Computed values

Calculations on Na$_2$Mn$_9$SiO$_{12}$ (P3m1, No. 156) with r²SCAN+U (remark: the magnetic order is undecided) yield a maximum on-site magnetic moment of 3.95 μ_B, a volume magnetization μ$_{0M}$ of 0.18 T and an energy of the lowest non-ferromagnetic order relative to the ferromagnetic state of -122.8 meV per magnetic atom. With r²SCAN+rVV10, we obtain for AlSnAsO$_4$ (P2$_1$/c, No. 14) a magnetic moment per atom of 0.00 Bohr magnetons per atom. Calculations on TiGeNbTe$_4$ (P$\bar{1}$, No. 2) with r²SCAN+rVV10 yield a V/N of 26.3 Å³ per atom. Calculations on MnFe$_2$GaN$_4$ (I$\bar{4}$2m, No. 121) with DFT-r2SCAN yield a maximum on-site magnetic moment of 3.16 μ_B, a volume magnetization μ$_{0M}$ of 0.00 T, an abs(P(E$_F$)) of 0.00 % and an energy of the lowest non-ferromagnetic order relative to the ferromagnetic state of -469 meV per magnetic atom. With DFT-r2SCAN, we obtain for the (310) face of Mn$_2$CoBe (P4$_2$/mnm, No. 136) a work function φ of 4.23 eV. With r²SCAN+rVV10, we obtain for CuInSn$_2$SiN$_4$ (P$\bar{1}$, No. 2) a mass density of 6.23 g/cm3, an energy relative to the most stable decomposition products of 117 meV per atom and an atomisation energy per atom of 4.47 eV/atom. Calculations on TaW$_2$N$_5$ (P31m, No. 157) with DFT-r2SCAN yield a magnetic moment per atom of 0.00 Bohr magnetons per atom. With PBEsol+DMFT at 600 K with a fixed double counting, paramagnetic, we obtain for Nb$_4$Fe$_3$CoSb$_4$ (P$\bar{4}$3m, No. 215) (double counting: fixed, bands: pbesol, kelvin: 600) an energy gap from paramagnetic DMFT of 0.0 eV, a mass enhancement m*/m from DFT+DMFT of 1.21, a γ$_{DMFT}$ per f.u. of 22.3 mJ/(mol K²), a long-lived local magnetic moment (DMFT) of 0.15 μ_B and a max. local √⟨m_z²⟩ (DMFT) of 1.73 μ_B.